Calculated properties

Crystal, Symmetry, Theory, Shortest center-to-vertex distance in the Si coordination polyhedron [angstrom], d_max from Si to its first coordination shell [angstrom]
Pt3Si, C2/m, DFT (r2SCAN), 2.341, 2.513
GeH3BCl5NSi, P21/m, HSE06+D3, 1.716, 1.716
Si2Ta, C2/m, DFT (r2SCAN), 2.517, 2.807